First-principles data

K2NiF4-type La₂NiO₄ | PBE+U | largest atomic moment: 1.62 μB | magnetisation: 0.00 T | lead of parallel spins over the best other order: -109 meV per magnetic atom [measured: La2NiO4 (phase not stated): ordered moment 1.68 μB (for Ni, neutron diffraction)]
Cr2O(PO4) [I41/amd] | GGA-PBE | largest atomic moment: 2.68 μB | magnetisation: 0.00 T | size of the spin polarisation at Fermi level: 0.0 % | lead of parallel spins over the best other order: -98 meV per magnetic atom
Na6Ni3Sn7O20 [P-1] | r²SCAN+U (remark: the magnetic order is undecided) | largest atomic moment: 1.69 μB | magnetisation: 0.05 T | lead of parallel spins over the best other order: -1 meV per magnetic atom
MnTcBr4Cl2 [C2] | r²SCAN+U | largest atomic moment: 4.46 μB | magnetisation: 0.00 T | lead of parallel spins over the best other order: -13 meV per magnetic atom